First-principles data

1. 4H-SiC, +1% (11-20) biaxial strain: r2SCAN m_e* 0.34 m0; vs measured: unstrained SiC (4H, P63mc): electron mass = 0.36 m_e (conductivity)